First-principles data

bare Mo(110), reaction triazole → C2H2N3* + H* (by C-H scission; triazole = 1,2,4-triazole), 1.12 nm² cell, gas at 10 Pa
functional: transition-state theory on r²SCAN+rVV10
remark: this method missed its lab check on sticking probabilities; with estimated vibrations
log10 of the site-normalised net rate (s⁻¹) at 150 °C, parallel reactions not considered: 3.7
log10 of the site-normalised net rate (s⁻¹) at 250 °C, parallel reactions not considered: 4.4
log10 of the site-normalised net rate (s⁻¹) at 350 °C, parallel reactions not considered: 4.4
log10 of the site-normalised net rate (s⁻¹) at 450 °C, parallel reactions not considered: 4.4

amorphous-phase Ga2O3, Ga atom (neighbours O at 1.81, 1.84, 1.85 and 1.91 Å; nearest metal Ga at 3.05 Å; 2.23 Å from the defect) at an O vacancy (charge +1; the missing O was bonded to 3 Ga; nearest metals Ga at 1.9 Å, Ga at 2.2 Å, Ga at 2.6 Å, Ga at 2.7 Å and Ga at 2.9 Å)
functional: HSE06 on r²SCAN geometries
remark: a learned potential made the glass; this form is never the stable one in HSE06
Ns↑ − Ns↓ in the atom's PAW sphere: 0.002 electrons
atomic p spin population (PAW sphere): 0.002 electrons
d component of the site-projected spin magnetisation (PAW sphere): 0.001 electrons

quartz (silica) (P3221), P substitutional on Si complexed with an As substitutional on Si, charge +1, spin 1/2, about C1 symmetry, nucleus: O with 1 Si at 1.65 Å and 1 As at 1.78 Å, 1.78 Å from the atom with the most spin
functional: HSE
remark: this charge is never the stable one
smallest-magnitude principal value of the ¹⁷O hyperfine tensor: -17.1 MHz
¹⁷O principal hyperfine coupling constant (middle by magnitude): -17.7 MHz
oxygen-17 hyperfine interaction tensor eigenvalue farthest from zero: -146 MHz
A_iso^core(¹⁷O): 35.2 MHz

sigma-5 (310)[001] symmetric tilt grain boundary in fcc Cu with Ge impurity, 1 solute atom per 0.81 nm²
functional: RPBE
remark: only its sign in r2SCAN was checked against measurements
ΔW_sep per solute atom (Rice-Wang), as-cleaved solute site, negative for embrittlement: -0.41 eV

reaction TiCpCl3* + Si* → TiCpCl2* + SiCl* on Si-terminated C54-TiSi2(111)
functional: RPBE//rev-vdW-DF2
remark: the surface itself rearranges; the barrier may be too low, as DFT didn't follow the whole path; DFT didn't follow the whole path; the saddle is mainly another motion than the bond's breaking
energy barrier measured from the isolated adsorbed reactants: 1.21 eV

amorphous InGaZnO4 with a low mass density of 5.53 g cm⁻³, O atom (neighbours Ga at 1.90 Å (which has 4 O), Ga at 1.95 Å (4 O), Ga at 1.98 Å (4 O); 2.73 Å from the defect) at an O vacancy holding one H (charge -1; as H on metal; the missing O was bonded to 1 Ga and 3 Zn; nearest metals Zn at 2.0 Å, Ga at 2.2 Å, Zn at 2.5 Å, Zn at 2.5 Å and Zn at 2.7 Å)
functional: r²SCAN
remark: not checked against measurements; a learned potential made the glass; it may ionize in a larger cell; metals trap two of the electrons, and in HSE06 such forms are almost never as stable as charge +1; without the cell's charged background, about 0.2 eV higher per unit of positive charge; with the core hole its sign may differ
initial-state oxygen 1s core-electron binding energy minus its mean value in the film without defects: 0.67 eV
O 1s binding energy shift without final-state effects, relative to the same atom in the absence of the defect: 0.79 eV

iridium (Fm-3m), under uniaxial tension along [100], all other stress components relaxed
functional: r²SCAN
remark: past the first instability in r2SCAN
E_strain at tensile strain ε = 27.5%: 887.0 meV atom⁻¹
E_strain at tensile strain ε = 30%: 986.9 meV atom⁻¹

Si (Fd-3m), recoiling Si atom, bonded to 4 Si, 144-atom cell at 0 K, kicked along [-1 -0.52 -0.09], 43° from pointing at a bonded neighbour, on a line that passes 1.2 Å from the Si atom 3.7 Å ahead, one trajectory after a recoil of 35.7 eV
functional: r²SCAN molecular dynamics
t(E_pot,max): 71.7 fs
distance between the recoiling atom and its original site at the time of maximum PE: 3.38 angstrom
Si–Si distance of closest approach in the simulation cell: 1.51 angstrom

corundum (alumina), Se substitutional on O, spin-polarized, total moment 1 μB at charge state +5 and 0 μB at charge state +4
functional: r²SCAN
remark: it has rearranged away from the named sites; an unsure charge correction; such values missed their lab check
Franck–Condon energy EFC in final charge state +5, from the ground-state geometry of initial charge state +4: 1.18 eV
Huang–Rhys factor for lattice relaxation after the charge-state change +4 → +5, evaluated in charge state +5: 29
effective phonon frequency ħΩ for charge state +5 in the +5/+4 configuration coordinate diagram: 32 meV
Franck–Condon energy EFC in final charge state +4, from the ground-state geometry of initial charge state +5: 1.26 eV
Huang–Rhys factor for lattice relaxation after the charge-state change +5 → +4, evaluated in charge state +4: 25
effective phonon frequency ħΩ for charge state +4 in the +5/+4 configuration coordinate diagram: 41 meV

gas-phase reaction LaCl3(AsH3) → LaCl3 + AsH3
functional: ωB97M-V//PBE0-D3(BJ)
remark: not checked against measurements
reaction enthalpy for bond cleavage at 298 K: 53.7 kJ mol⁻¹
G(products) − G(reactants) at 298 K and 1 bar: 13 kJ mol⁻¹
G(products) − G(reactants) at 500 K and 1 bar: -16 kJ mol⁻¹
G(products) − G(reactants) at 700 K and 1 bar: -46 kJ mol⁻¹

aqueous conversion of [Si(C3H2O4)2(OH)(H2O)]⁻ (octahedral, singlet, ligand bound by 4 carboxyl O) to [Si(C3H2O4)2(OH)]⁻ (trigonal bipyramidal, singlet, ligand bound by 4 carboxyl O), balanced by liquid water; ligand, in any protonation state: malonate
functional: LC-ωPBE-D3(BJ)/SMD//B3LYP-D4 with no outer waters
remark: not checked against measurements
standard Gibbs energy change at 25 °C: -10.3 kJ mol⁻¹

HfO2(-111) (monoclinic, hydroxylated, 2.3 terminal OH nm⁻² + 2.3 bridging OH nm⁻²), O atom (bonded to C and Hf) of intact adsorbed Hf(OMe)4, coverage 0.76 × 10¹⁴ cm⁻²
functional: r²SCAN ΔSCF on r²SCAN+rVV10 geometries
remark: its lab check passed, but had no case like this; a bond of the surface opens
O 1s XPS binding energy referred to the vacuum level of the surface before adsorption and calibrated to a single measured peak: 536.58 eV
O 1s core-level shift with respect to the substrate line: 1.38 eV
initial-state contribution to the O 1s core-level shift relative to the substrate peak: 0.32 eV
final-state contribution to the O 1s core-level shift relative to the substrate peak: 1.06 eV